Simulation summary

| compound | case | method | result |
|---|---|---|---|
| the reaction SiF2CH3* → CH3* + SiF2* on Si-terminated MnP-type RhSi(011) (axes b < a < c) | - | harmonic transition-state theory on RPBE//rev-vdW-DF2 | log10 of the forward rate constant in s⁻¹ (200 °C) 6.2; log10 of the forward rate constant in s⁻¹ (300 °C) 7.3; log10 of the forward rate constant in s⁻¹ (400 °C) 8.1; log10 of the backward rate constant in s⁻¹ (300 °C, per site at unit coverages) 2.3 |
| reaction Zn(C2H5)(hfac)* → Zn(hfac)* + C2H5* on Ir(111) | hfac: hexafluoroacetylacetonate | RPBE//rev-vdW-DF2 | energy of the transition state relative to the gas-phase reactant 0.22 eV |